Within r²SCAN, MgAs2 (space group I4122) (at 3 GPa) is found to have an a-axis length of 7.744 Å, a unit cell dimension c of 4.539 Å, a density of 4.249 g/cm^3, a ⟨d$_{NN}$⟩ of 2.504 Å, a distance from arsenic to the closest atom in its first coordination shell of 2.452 Å and a longest As bond length in the first coordination shell of 2.609 Å. Within r²SCAN, MoMgSrBaO$_{6}$ (space group #216) (pressure: 15 GPa) is found to have an a-axis length of 7.771 Å, a density of 6.244 g/cm^3, a ⟨d$_{NN}$⟩ of 2.073 Å, a distance from molybdenum to the closest atom in its first coordination shell of 1.891 Å, a longest Mo bond length in the first coordination shell of 1.891 Å and a ΔV/V$_{0}$ of -8.411 %. Within r²SCAN, In$_{5}$Mg$_{3}$Ni$_{4}$ (space group #215) is found to have an a-axis length of 6.122 Å, a density of 6.382 g/cm^3, a ⟨d$_{NN}$⟩ of 2.643 Å and an average nearest-neighbor distance around Mg (CN = 4) of 2.659 Å. Within r²SCAN, ordered Cd$_{0.5}$Zn$_{0.5}$Se$_{0.5}$Te$_{0.5}$ (space group #25) is found to have an a-axis length of 4.287 Å, a cell parameter along the b axis of 4.342 Å, a unit cell dimension c of 6.154 Å, a density of 5.572 g/cm^3 and a ⟨d$_{NN}$⟩ of 2.582 Å.